DFT results

Compound, Symmetry, System, Method, Remark, Result
K3TaO4, Pmn21, (120) face, r2SCAN, -, γ_surf 0.27 J/m2
Ti3NbC3N, Pm-3m, -, r2SCAN, -, bulk elastic modulus 286 GPa
Sm3Ru2In, Cmcm, (010) face, r2SCAN+rVV10, -, γ_surf 1.18 J/m2
Zr2TeO6, P21/c, -, r2SCAN, -, density ρ 6.11 g/cc; energy relative to competing phases 58 meV atom⁻¹; cohesive energy (E_coh) 6.21 eV per atom
copper(I) dicyanamide (CuC2N3), Cmcm, -, r2SCAN+rVV10, -, density ρ 2.83 g/cc; energy relative to competing phases 346 meV atom⁻¹; cohesive energy (E_coh) 5.33 eV per atom
RuNbO4, P21/c, (10-3) surface, r2SCAN, -, work function 5.13 eV
Mn2Au2OS3, P-6m2, -, r2SCAN, the magnetic order is undecided, max. atomic moment 3.73 μ_B; volume magnetization μ0M 0.00 T; abs(P(EF)) 0.00 %; ferromagnetic stabilization energy relative to the lowest competing magnetic order -3 meV per magnetic atom
Ba2Pt3O8, R-3m, -, HSE06, -, calculated Eg^dir 2.11 eV
BaSe3, P-421m, -, r2SCAN+rVV10, -, surface energy weighted by Wulff facet area fractions 0.52 J/m2; area fraction of the dominant facet family in the Wulff shape 31 %; flatness of the equilibrium crystal shape 1.2; elongation of the equilibrium crystal shape 1; sphericity of the Wulff shape 0.95; formation energy at a particle size of 5 nm -1.152 eV per atom
O3-NaScO2, -, -, r2SCAN+rVV10, -, formation energy from the elements -3.16 eV per atom
Lu2N, P-6m2, -, r2SCAN, -, bulk elastic modulus 95 GPa
RbAlTiO4, Pna21, (100) surface, r2SCAN, -, ionisation energy 5.66 eV
TiMoTe4, Pm, -, r2SCAN+D4, -, formation energy from the elements -0.47 eV per atom
TlCa2Mo2ReO12, P2/c, -, r2SCAN, -, mean atomic volume 14.5 Å³ per atom
Ca2LaGa3ZrSi2O14, C2, -, HSE06, -, calculated Eg^dir 5.98 eV; density ρ 4.52 g/cc; energy relative to competing phases 18 meV atom⁻¹
W3MoAl8, C222, -, r2SCAN, -, mean atomic volume 15.2 Å³ per atom
CeRu2P2, I4/mmm, (001) surface, r2SCAN, -, work function 1.74 eV
Mg2ZrTe4, Cmmm, -, r2SCAN+rVV10, -, density ρ 5.29 g/cc; energy relative to competing phases 62 meV atom⁻¹; cohesive energy (E_coh) 3.78 eV per atom
Cd8SnSi3O16, C222, -, HSE06, -, mean atomic volume 13.2 Å³ per atom
MgAl2Te4, Pna21, -, "derived from HSE06, and from the study of doping limits (r2SCAN+rVV10, against HSE06's band edges)", -, energy difference between the n-type and p-type doping limits 1.19 eV
MgHf2TiN4, P-6m2, -, r2SCAN, -, formation energy from the elements -1.67 eV per atom
Na2Ga4Th4N5, P-3m1, -, r2SCAN+rVV10, -, density ρ 7.24 g/cc; energy relative to competing phases 212 meV atom⁻¹; cohesive energy (E_coh) 5.26 eV per atom; total DOS at the Fermi energy 0.32 per eV per atom
AgCuReCl6, P21, -, optB86b-vdW, -, calculated Eg^dir 0.69 eV; calculated fundamental gap including spin–orbit effects 0.56 eV
TiWC2, P-6m2, -, r2SCAN, -, net magnetic moment μ 0.00 Bohr magnetons per atom
BaY4AcO8, Pmn21, -, r2SCAN, -, surface energy of the most stable facet and termination 0.58 J/m2; work function ϕ of the energetically favoured termination of the easiest-to-form crystal face 1.92 eV
Na12Ce7O19(O2), P1, -, r2SCAN, -, net magnetic moment μ 0.00 Bohr magnetons per atom
NaTi4S8, F-43m, (100) face, r2SCAN, -, γ_surf 0.25 J/m2
NbMo3Co4Si4, Pm, -, r2SCAN, -, shear modulus of elasticity 126 GPa; Young's modulus 322 GPa
Cs4TeO5, I4, (101) surface, r2SCAN+rVV10, -, γ_surf 0.36 J/m2
Ta4Co2C, Fd-3m, -, r2SCAN, -, shear modulus of elasticity 126 GPa; Young's modulus 324 GPa
LuScMg4Rh4, Cmmm, -, r2SCAN, -, density ρ 7.07 g/cc; energy relative to competing phases 10 meV atom⁻¹; cohesive energy (E_coh) 4.37 eV per atom; total DOS at the Fermi energy 0.36 per eV per atom
CsTb3Ni2Cu6Si6As2, P-4m2, -, r2SCAN, -, shear modulus of elasticity 48 GPa; Young's modulus 120 GPa